DFT results

MACE-MPA-0 (machine-learned potential) predicts that Mg1 Ti1 Zn1 (space group P4/nmm, #129) (remark: doubtful: it relaxed to a cell whose proportions differ from the given one's by over 8%; without LO-TO splitting) has a highest phonon wavenumber at q = 0 (without LO–TO splitting) of 246 cm^-1. PBEsol gives YSi2TaO8 (space group I-4) (remark: without LO-TO splitting) a highest phonon wavenumber at q = 0 (without LO–TO splitting) of 861 cm^-1. r2SCAN predicts that rubidium hexafluoroiridate(V) (space group R-3m, #166) (remark: without LO-TO splitting) has a highest phonon wavenumber at q = 0 (without LO–TO splitting) of 662 cm^-1. HSE06+D3(BJ) gives I8BrCl3 (space group P1) (remark: without LO-TO splitting) a highest phonon wavenumber at q = 0 (without LO–TO splitting) of 342 cm^-1.